| compound | space group | functional | energy of mixing from Ga2BP2As and Ga2BP2Sb in the I-4m2 structure [meV/atom] |
|---|---|---|---|
| orthorhombic Ga4B2P4SbAs | C222, orthorhombic | GGA-PBEsol | 6.324 |